{"formula": "AgCuCdSnS4", "sg": "I-4", "case": "bands: hse06, direction: fastest, kelvin: 300, field: 47, length: 50", "xc": "ensemble Monte Carlo (on r²SCAN's valleys corrected by HSE06)", "electron v_avg from x = 0 to 50 nm under an applied field of 47 kV/cm [10⁷ cm/s]": 2.19, "μ_e along the field (Monte Carlo) [cm2/V·s]": 1300}